[PBEsol] B20 NiSi, (001) face, thickness t = 6.7 Å: average nearest-neighbor distance = 2.299 angstrom, vertical distance between the film's topmost and bottommost nuclei = 5.303 angstrom, closest atom–atom distance = 2.267 angstrom
[PBEsol] Li4AgInSn2 (R-3m), Zn substituting for Ag, 1 in 4: density of states within about 0.4 eV of the Fermi energy = 0.274 states/eV per atom
[PBEsol] NbO4Ti (Imm2), (100) face, thickness t = 5.9 Å: average nearest-neighbor distance = 1.847 angstrom, vertical distance between the film's topmost and bottommost nuclei = 5.341 angstrom, closest atom–atom distance = 1.830 angstrom
[LDA] Al4GeO8 (C2/m), (001) face, thickness t = 22.7 Å: calculated electronic band gap = 2.16 eV